DFT-r2SCAN predicts that rhombohedral Al2CO in R-3m, no. 166 has an average volume per atom of 9.9 Å3/atom.